{"compound": "Ru2IrNi2Al5", "space_group": "#99", "system": "+3% uniaxial strain along [100], other dimensions held", "method": "HSE06 hybrid DFT", "computed VBM–CBM gap [eV]": 0.00}